First-principles data

Crystal & Symmetry & System & Functional & Remark & Specific surface energy [J/m2] \\
\hline
yttrium sulfate(10$\bar{1}$4) slab & R$\bar{3}$c & outermost layer YO$_{2}$, subsurface O & DFT (r2SCAN) & - & 0.61 \\
Mg$_{8}$Pd(101) slab & I4/mmm & outermost layer 3 Mg, subsurface Mg$_{2}$Pd & DFT (r2SCAN) & - & 0.90 \\
BaV$_{2}$F$_{12}$(001) slab & C2 & outermost layer F, subsurface F and F & r2SCAN+rVV10 & - & 0.08 \\
BaCaO2 & Pnma & (001) surface, ending in O over Ca & DFT (r2SCAN) & - & 1.07 \\
CsSbClF3 & I-42m & (101) surface, ending in half a plane of F over half a plane of F and F & DFT (r2SCAN) & - & 0.16 \\
YAl2 & Fd-3m & (100) surface, ending in half a plane of Al over Y & DFT (r2SCAN) & - & 1.51 \\
CuPt2F12 & P-1 & (001) surface, ending in F over F, F and Pt & r2SCAN+rVV10 & The work function lies outside the usual range, so it may be wrong & 0.17 \\
Heusler Co$_{2}$TaGa(111) slab & - & outermost layer half a layer of Ga, subsurface Co & DFT (r2SCAN) & - & 2.83 \\
SrFe$_{2}$P$_{2}$(103) slab & I4/mmm & outermost layer Fe, subsurface P & DFT (r2SCAN) & - & 0.89 \\
BaCaMgSbAs & Cmc21 & (100) surface, ending in BaCaMgSbAs over BaCaMgSbAs & r2SCAN+rVV10 & - & 0.88 \\
Ho$_{3}$CrB$_{7}$(100) slab & Cmcm & outermost layer Ho$_{3}$CrB$_{7}$, subsurface Ho$_{3}$CrB$_{7}$ & DFT (r2SCAN) & - & 2.56 \\
Ge(SO$_{3}$)$_{2}$(10$\bar{1}$) slab & P2$_{1}$/c & outermost layer O, subsurface O and O & DFT (r2SCAN) & - & 0.74 \\